First-principles data

Pbca-Hf$_{0.5}$Zr$_{0.5}$O$_{2}$ (antipolar orthorhombic polymorph) (film constrained in plane to the (101) net of the polar phase, biaxially strained by -2%, own lowest-energy orientation, alloy modeled by one Hf$_{16}$Zr$_{16}$O$_{64}$ SQS) was studied in r2SCAN+rVV10, where its cell volume normalised by the number of cation sites equals 32.62 Å3 and its half the trace of the in-plane stress tensor (tensile positive) equals -7.2 GPa.

Within r2SCAN+rVV10//rev-vdW-DF2, an adlayer of OH on Al/Cu-terminated η2-CuAl(001) (axes b < c < a) (1.23 nm² cell) (remark: not checked against measurements) is found to have a mean energy of formation per adsorbate from H$_{2}$O(g) and H$_{2}$(g) at 0.8 per nm² of -1.43 eV.